{"compound": "amorphous InGaZnO4", "system": "Zn atom (bonded to 4 O at 1.92 to 2.04 Å), defect-free, quenched sample 3", "method": "LAK on r²SCAN geometries", "remark": "such values missed their lab check; a learned potential made the glass", "C_Q(⁶⁷Zn) [MHz]": 18.2}